Calculations on the reaction ScI* + F* + SiI4(g) → ScI2* + SiFI3(g) at a top Sc atom (originally bonded to 5 F) on (100) ScF3 at the fivefold site (1.62 nm² cell) with HSE06-D3(BJ)//r²SCAN+rVV10 (remark: not checked against measurements; a state may be metastable; includes a rearrangement of the surface) yield a reaction energy of the ligand's uptake of -0.32 eV.
With r²SCAN molecular dynamics, we obtain for the recoil ejection of HfBr from the surface of m-HfO2(001), bare and reconstructed, then with O replaced by 2 Br at 0.9 per nm² (kick along the outward normal to the group HfBr as a whole with ligands that it shared with its neighbours, which has 5 Hf-O and 2 Br-Hf bonds to the surface and whose Hf lies 1.92 Å below the highest atom, 1.06 nm² cell at 0 K) (remark: not checked against measurements) an outward kinetic energy left to the HfBrO2 once it has escaped (estimated after a recoil of 20.49 eV) of 0.09 eV, an outward kinetic energy left to the HfBrO2 once it has escaped (estimated after a recoil of 23.96 eV) of 4.7 eV and an outward kinetic energy left to the HfBrO2 once it has escaped (estimated after a recoil of 30.47 eV) of 12.17 eV.
With RPBE on rescaled rev-vdW-DF2 geometries, we obtain for the Ir_Si defect 3.4 Å beneath the Si/Ti-terminated (210) surface of TiSi (axes b < c < a) (remark: the same calculation in rev-vdW-DF2 missed its lab check on pure metals) a substitution energy (Ir taken from solid Ir, Si returned to solid Si) of 0.48 eV and a segregation energy (from the like site 5.0 Å deep, negative if this site is favored) of -0.15 eV.
Calculations on an O atom (bonded to 2 In and 2 Zn; 2.82 Å from the defect) at an O vacancy (charge 0; the missing O was bonded to 2 Ga and 1 Zn; nearest metals Ga at 1.5 Å, Zn at 1.8 Å, In at 2.5 Å, Ga at 3.0 Å and Zn at 3.2 Å) in amorphous In-Ga-Zn oxide (In:Ga:Zn = 2:3:1) with HSE06 on r²SCAN geometries (remark: such values missed their lab check; a learned potential made the glass) yield a quadrupole coupling C_Q of ¹⁷O of 4.79 MHz.